trigonal CoNi$_3$Si$_2$ (cobalt nickel silicide) (space group P$\bar{3}$m1, trigonal)
functional: PET-OMat-S (machine-learned potential)
bulk modulus: 212 GPa

rhombohedral ZnSiN$_2$ (space group R3m, rhombohedral)
functional: PBEsol
bulk modulus: 185 GPa

zinc-blende AlN
functional: optB88-vdW
bulk modulus: 192 GPa
observed: AlN (P63mc): bulk modulus = 205 GPa

orthorhombic WMo$_3$S$_6$Se$_2$ (space group Pmm2, orthorhombic)
functional: PET-MAD-S 1.6+D3(BJ) (machine-learned potential)
bulk modulus: 55 GPa